ordered GaSb₀.₁₂₅As₀.₈₇₅ (F-43m, cubic) by r2SCAN shifted to the HSE06 gap → direct-transition absorption coefficient α(589 nm) 5.2 per μm, theoretical maximum power conversion efficiency of a 0.5 μm thick solar cell from direct absorption 26.8 %
NaAg₃HfSe₄ (P-43m, cubic) by r2SCAN+rVV10 shifted to the HSE06 gap → direct-transition absorption coefficient α(589 nm) 0.00 per μm, theoretical maximum power conversion efficiency of a 0.5 μm thick solar cell from direct absorption 7.4 %